DFT results

r2SCAN meta-GGA predicts that Al on Sc's site next to a vacancy of O in cubic Sc2O3 (Ia-3) (charge +2, on the Sc site with 6 O at 2.08 to 2.16 Å, atom: Sc with 5 O at 1.97 to 2.10 Å, 2.3 Å from the defect) has a ground-state partial charge on scandium from Bader analysis of 2.03 e and a Δq_Bader(Sc) relative to the pristine bulk of -0.05 e.
r2SCAN meta-GGA predicts that a gallium substitutional on magnesium adjacent to a scandium substitutional on magnesium in MgO (charge 0, atom: Sc with 6 O at 2.11 to 2.27 Å, part of the defect) has a ground-state partial charge on scandium from Bader analysis of 1.95 e.